First-principles data

| crystal | space group | functional | result |
|---|---|---|---|
| tetragonal NaCuF4 | P4/mbm, #127 | r²SCAN | formation energy from the elements -2.11 eV/atom |
| In2Te2S | Imm2 | r²SCAN | m_h* along the heaviest direction 1.217 m_0; vertical energy spacing from the valence band edge to the next band below 0.01 eV; max(⟨m_e*⟩, ⟨m_h*⟩) 0.90 m_0 |
| tetragonal Rb3Ca2Cl7 | I4/mmm, #139 | r2SCAN+rVV10 | theoretical density 2.57 g/cc; ΔE vs. competing phases 21 meV/atom; crystal binding energy relative to isolated atoms 3.91 eV/atom |
| tetragonal MnBr2 | I-42d, #122 | r2SCAN+U+rVV10 | net magnetic moment μ 0.00 μB per atom |
| tetragonal NaB3O5 | I-42d, #122 | r²SCAN | theoretical minimum direct energy gap 5.82 eV |
| BaSbF5 | Pbcm | r²SCAN | formation energy from the elements -3.27 eV/atom |
| Nb2Se | P4/nmm | isotropic Eliashberg theory in r2SCAN | isotropic Eliashberg T_c 6.7 K |
| monoclinic LiSc(CN2)2 | C2/m, #12 | r²SCAN | theoretical density 2.42 g/cc; ΔE vs. competing phases 8 meV/atom; crystal binding energy relative to isolated atoms 5.85 eV/atom |